DFT results

When O atoms randomly occupying interstitial sites in rhodium aluminide (RhAl) (Pm-3m) (11.8 per 100 lattice sites, atoms at rest, averaged over directions) is calculated with PBEsol + Kubo-Greenwood (remark: not checked against measurements; not fully relaxed), the residual (zero-temperature) resistivity is 233 μΩ·cm and the concentration-normalised residual resistivity of the defects is 20 μΩ cm per % of sites.